Computed values

[r²SCAN] LaPuPd2As2O2 (P4mm): atomic volume = 17.9 Å³/atom
[r²SCAN] tetragonal Al3Ga4InSr2 (P-4m2): number of electrons in occupied 4p states per Ga atom = 2.5, occupied Ga 4p band center relative to the Fermi level = -3.11 eV, number of electrons in occupied 3p states per Al atom = 2.2, occupied Al 3p band center relative to the Fermi level = -3.54 eV
[r²SCAN] Sr2Zr3O8 (C2/m): pressure coefficient of the band gap dE_g/dP = 6.4 meV/GPa, calculated change in band gap per unit volumetric strain = -0.71 eV, calculated direct-gap volume deformation potential aV = -0.74 eV, bulk modulus under hydrostatic loading = 111 GPa
[r²SCAN] orthorhombic PtRh4V (Cmmm): principal EFG component Vzz at the V site = 1.15 ×10²¹ V/m², electric field gradient asymmetry η at the vanadium nucleus = 0.34, magnitude of CQ(V) = 1.44 MHz, highest-frequency V NQR line = 0.305 MHz
[r²SCAN] Sr2AgAu4Ga3 (P-4m2): ρλ product along the least favorable axis = 22.0 ×10⁻¹⁶ Ω m²
[r²SCAN] orthorhombic Co2InSc8 (Imm2): shear elastic modulus = 38.1 GPa, Young's modulus E = 96.4 GPa, Poisson ratio (ν) = 0.27, density = 4.29 g/cc, bulk modulus under hydrostatic loading = 68.8 GPa, universal anisotropy factor AU = 0.09
[r²SCAN+rVV10] Ga2Te2S (Imm2): single-crystal elastic constant C44 = 21.8 GPa, single-crystal elastic constant C55 = 23.1 GPa, single-crystal elastic constant C66 = 10.8 GPa
[r²SCAN+rVV10] triclinic C8H12BiCu2I5N4 (P-1): atomic volume = 16.6 Å³/atom
[r²SCAN] orthorhombic AlTb2 (Pnma): unscreened Drude plasma energy = 2.40 eV, lowest principal unscreened plasma frequency = 2.08 eV, lowest plasmon energy = 12.91 eV, plasmonic quality factor −ε1/ε2 at 633 nm = 0.00, solar absorptivity of the opaque material = 44 %, light transmittance τv of a 10 nm layer = 25 %
[r²SCAN+U] tetragonal Mn2O7Sr3 (I4/mmm): Bader partial charge averaged over Sr sites = 1.60 e, Bader partial charge averaged over Mn sites = 2.01 e, Bader partial charge averaged over O sites = -1.26 e
[r²SCAN] tetragonal CuNi3Sn4Sr2 (P-4m2): density = 7.04 g/cc
[r²SCAN] monoclinic Ag5Au6Pd (C2/m): heat of formation = -0.07 eV per atom